DFT results

Crystal  Symmetry  System  Functional  Remark  ΔBE(P 2p) vs. defect-free bulk [eV]  Initial-state contribution to the P 2p core-level shift relative to the perfect crystal [eV]  Final-state relaxation contribution to the P 2p BE shift from the perfect-lattice value [eV]
zinc-blende InP  #216  point defect Ta_In, charge +2, atom: P with 1 Ta at 2.40 Å and 3 In at 2.65 Å, 2.4 Å from the defect  r2SCAN ΔSCF  such values missed their lab check, which had only other elements; one k-point can split like atoms by about 0.3 eV  0.67  0.63  0.04